{"formula": "Nb3 Sb4 Te3", "sg": "Im-3m", "xc": "r²SCAN", "net moment [μB per atom]": 0.00}
{"formula": "Ca24PdSn3O32", "sg": "Amm2", "xc": "r2SCANh", "net moment [μB per atom]": 0.00}
{"formula": "Bi2 Ca1 O4", "sg": "P4₂/mbc", "xc": "r²SCAN", "net moment [μB per atom]": 0.00}
{"formula": "Co3 Ga1 Sn2", "sg": "P6/mmm", "xc": "r²SCAN", "net moment [μB per atom]": 0.00}
{"formula": "Mo3 Na2 Ni2 O12", "sg": "P2₁2₁2₁", "xc": "r2SCAN+U", "remark": "the magnetic order is undecided", "net moment [μB per atom]": 0.00}
{"formula": "Pt14Te13", "sg": "R3", "xc": "r2SCAN+rVV10", "net moment [μB per atom]": 0.00}
{"formula": "Ga1 In3 O6", "sg": "R-3", "xc": "HSE06", "net moment [μB per atom]": 0.00}
{"formula": "Ag2 As1 Rb1 S4", "sg": "I-42m", "xc": "r²SCAN", "net moment [μB per atom]": 0.00}
{"formula": "Ge2 Mn1", "sg": "I4/mcm", "xc": "r²SCAN", "net moment [μB per atom]": 0.00}
{"formula": "Fe1 Ni1 Si4", "sg": "P4/mmm", "xc": "r²SCAN", "net moment [μB per atom]": 0.00}
{"formula": "Fe6 Hf1 Sn6", "sg": "P6/mmm", "xc": "r²SCAN", "net moment [μB per atom]": 0.00}
{"formula": "WNiP", "sg": "P-62m", "xc": "LDA", "net moment [μB per atom]": 0.00}
{"formula": "Ge1 Sc4 Se3", "sg": "Pnnm", "xc": "r²SCAN", "net moment [μB per atom]": 0.00}
{"formula": "Sr6Mn2TiGe3O18", "sg": "Cmmm", "xc": "r²SCAN", "net moment [μB per atom]": 0.00}
{"formula": "AlPO₄ (aluminium orthophosphate)", "sg": "P-1", "xc": "r²SCAN", "net moment [μB per atom]": 0.00}
{"formula": "Ni1 Pt1 Si1", "sg": "Pnma", "xc": "r²SCAN", "net moment [μB per atom]": 0.00}